Computed values

* Ge(111), with one H on each top Ge atom, etch step (*Ge)SiHCl2 + HCl(g) → *GeH + SiHCl3(g) (HCl breaking the last Si-Ge back bond), 1.25 nm² cell: transition-state theory on HSE06-D3(BJ)//r2SCAN+rVV10 with a ωB97M-V cluster correction (remark: r2SCAN+rVV10 missed its lab check on barriers) log10 of the rate of crossing the barrier in s⁻¹ (from the gas at 1 Torr, per free site, 25 °C) -23.2, log10 of the rate of crossing the barrier in s⁻¹ (from the gas at 1 Torr, per free site, 250 °C) -12.1, log10 of the rate of crossing the barrier in s⁻¹ (from the gas at 1 Torr, per free site, 600 °C) -6.0, log10 of the rate constant of crossing the barrier in s⁻¹ (from the adsorbed state, 25 °C) -18.1, log10 of the rate constant of crossing the barrier in s⁻¹ (from the adsorbed state, 250 °C) -5.7
* α-cristobalite SiO2(101) with 4.9 NH2 per nm², etch step (*O)3Si(OH) + H2O(g) → (*O)2Si(OH)2 + *OH (H2O breaking the Si-O back bond, with a neighbouring group of the surface as the proton's relay), 1.63 nm² cell: transition-state theory on HSE06-D3(BJ)//r2SCAN+rVV10 with a CCSD(T) cluster correction (remark: r2SCAN+rVV10 missed its lab check on barriers; a higher saddle may lie on the way; the surface is metastable, as it has a lower form) log10 of the rate of crossing the barrier in s⁻¹ (from the gas at 1 Torr, per free site, 25 °C) -22.2, log10 of the rate of crossing the barrier in s⁻¹ (from the gas at 1 Torr, per free site, 250 °C) -11.9, log10 of the rate of crossing the barrier in s⁻¹ (from the gas at 1 Torr, per free site, 600 °C) -6.3, log10 of the rate constant of crossing the barrier in s⁻¹ (from the adsorbed state, 25 °C) -18.6, log10 of the rate constant of crossing the barrier in s⁻¹ (from the adsorbed state, 250 °C) -5.1, log10 of the rate constant of crossing the barrier in s⁻¹ (from the adsorbed state, 600 °C) 2.0